1. Cd3SeTe2 [Cc]: HSE06 hybrid DFT a-axis lattice constant 7.864 angstrom, length of lattice vector b 13.63 angstrom, unit-cell edge length c 7.859 angstrom, D_calc 5.615 g/cm³, mean NN distance 2.726 angstrom, lattice parameter β (conventional cell) 109.4 degrees
2. Ga3In2P4Sb [#8], Se_P (site 4 of 4), 1 in 12: r2SCAN meta-GGA a-axis lattice constant 7.134 angstrom, length of lattice vector b 4.118 angstrom, unit-cell edge length c 16.87 angstrom, mean dopant-site bond length (CN = 4) 2.673 angstrom, relative change in mean atomic volume 1.652 %
3. Zr4YO9 [#1]: r2SCAN meta-GGA a-axis lattice constant 5.196 angstrom, length of lattice vector b 6.048 angstrom, unit-cell edge length c 6.313 angstrom
4. Cd3SbClI2 [Pm], Te substituting for I (2-fold site), 1 in 8: r2SCAN meta-GGA a-axis lattice constant 7.644 angstrom, length of lattice vector b 4.482 angstrom, unit-cell edge length c 7.793 angstrom, mean dopant-site bond length (CN = 2) 2.673 angstrom, relative change in mean atomic volume -1.321 %
5. Bi2Rh2Sr [#11]: r2SCAN meta-GGA a-axis lattice constant 4.861 angstrom, length of lattice vector b 4.787 angstrom, unit-cell edge length c 10.43 angstrom, D_calc 9.740 g/cm³, mean NN distance 2.799 angstrom, lattice parameter β (conventional cell) 92.08 degrees
6. In2Zn3Ba2 [#12], Al_Zn (4-fold site), 1 in 12: r2SCAN meta-GGA a-axis lattice constant 13.00 angstrom, length of lattice vector b 4.606 angstrom, unit-cell edge length c 7.206 angstrom, mean dopant-site bond length (CN = 4) 2.680 angstrom, relative change in mean atomic volume 0.542 %
7. Sn2RhCo2Sc2 [#8]: r2SCAN meta-GGA a-axis lattice constant 7.595 angstrom, length of lattice vector b 4.386 angstrom, unit-cell edge length c 7.514 angstrom, D_calc 7.723 g/cm³, mean NN distance 2.638 angstrom, mean separation ⟨d⟩ between rhodium and its 11 closest neighbors 2.815 angstrom
8. Nb2PtTe6 [#12]: r²SCAN+rVV10 a-axis lattice constant 13.73 angstrom, length of lattice vector b 3.582 angstrom, unit-cell edge length c 11.27 angstrom, D_calc 7.747 g/cm³, mean NN distance 2.715 angstrom, lattice parameter β (conventional cell) 117.5 degrees